First-principles data

crystal & symmetry & system & method & shortest distance between the two Sb atoms [Å] \\
\hline
Mg$_6$Cd$_{15}$Sb$_2$Te$_{19}$ & P1, triclinic & distant dopant pair & r²SCAN & 7.840 \\
Pb4Sn4Se2SbTe5 & Cm & far pair & r²SCAN & 7.640 \\
Na$_8$SbSe$_7$ & Cm, monoclinic & middle impurity pair & r²SCAN & 3.094 \\
Ta$_3$W$_3$S$_6$SbTe$_5$ & Cm, monoclinic & middle impurity pair & r²SCAN+D3(BJ) & 3.851 \\
Ni5SbGe2S8 & P-42m & middle pair & r²SCAN & 5.175 \\
Ir$_7$SbSi$_{10}$ & P1, triclinic & distant dopant pair & r²SCAN & 4.272 \\
Y$_8$SbB$_{18}$ & C2/m, monoclinic & dopants on nearby sites & r²SCAN & 3.671 \\